Simulation summary

We ran PBEsol ΔSCF on r2SCAN geometries on interstitial oxygen neighboring interstitial oxygen in cubic Y$_2$O$_3$ (charge -2, atom: Y with 7 O at 2.16 to 2.48 Å, 2.2 Å from the defect) (remark: such values missed their lab check, which had only other elements) and found that its Y 3d BE shift referenced to the same crystallographic site in the pristine host is -0.88 eV and its Y 3d core-level binding energy shift relative to the average over Y sites in the perfect crystal is -0.91 eV.
When a Y atom (bonded to 8 O at 2.11 to 2.94 Å; 0.5 Å into the amorphous Y2O3 from the interface) in a stack of a-Y$_2$O$_3$/a-SiO$_2$ stack is calculated with HSE06 ΔSCF (remark: atoms' shifts narrowly missed their lab check; one small model of the interface), the Y 3d binding energy shift relative to the average inside the amorphous Y$_2$O$_3$ is 0.72 eV.